Q: What does rev-vdW-DF2 give for a sheet of Hf3ZrS8 in R-3m (2 layers)?
A: The electron affinity is 5.5 eV.

Q: What does r²SCAN give for In substituting for Sc in ScCoBN in P4/nmm (1 in 8)?
A: The cell length a is 3.330 Å, the c lattice constant is 7.222 Å, the average distance from the impurity site to the 5 nearest atoms is 2.424 Å and the relative variation of the volume per atom is 0.953 %.

Task: estimate the WC result for the rhombohedral BaCuGaPd(11-20) surface in R3m, No. 160 (8.7 Å slab).
Answer: calculated energy gap 0.0 eV

Q: What does SevenNet-l3i5 (machine-learned potential) give for tetragonal Hf3Mn2Pd in P4/mmm, No. 123?
A: The elastic constant C11 is 229.2 GPa, the elastic constant C12 is 130.7 GPa, the elastic constant C13 is 148.8 GPa, the elastic constant C33 is 238.4 GPa and the elastic constant C44 is -6.41 GPa.